Calculated properties

| Crystal | Space group | Functional | Elastic stiffness constant C44 [GPa] | Poisson's ratio (Voigt–Reuss–Hill average) | v_L (polycrystal) [km s⁻¹] | Polycrystalline transverse sound velocity [km s⁻¹] | θ_D from elastic constants [K] |
|---|---|---|---|---|---|---|---|
| Y3NbRu4 | P4/mmm | DFT (PBEsol) | 50.28 | 0.317 | 5.141 | 2.661 | 338.4 |
| Sr2Cu3Ge | R-3m | MACE-MPA-0 (machine-learned potential) | 15.11 | 0.316 | 3.415 | 1.770 | 215.7 |
| Pd6GeSi2 | P-6 | SevenNet-l3i5 (machine-learned potential) | 58.01 | 0.393 | 4.807 | 2.021 | 276.7 |
| LuBiO2S | P3m1 | PET-OMAD-S (machine-learned potential) | 59.62 | 0.255 | 4.471 | 2.562 | 332.0 |